{"formula": "SrMgZn2", "sg": "Amm2", "xc": "MACE-MPA-0 (machine-learned potential)", "bulk modulus [GPa]": 29}
{"formula": "V4InGaC2", "sg": "P-6m2", "xc": "PBEsol", "bulk modulus [GPa]": 180}